crystal & case & functional & remark & transition level above valence band of Si (0/-1) [eV] \\
\hline
interstitial O near the interface of SiO2 on Si(110) & 3.2 Å into the amorphous SiO2 from interface 1, bonded to 2 Si at charge 0, bonded to 1 H + 1 Si at charge -2 & TASK & one site in one model; one charge is only metastable; its rebonding leaves an atom further out short of a bond; the same calculation in HSE06 missed its lab check & 1.38 \\